[PBE+D3] GaInLa2O6 [R-3] (remark: doubtful: it includes the strain energy of another functional's geometry): energy of mixing from LaGaO3 and LaInO3 in the R-3c structure = 9.612 meV/atom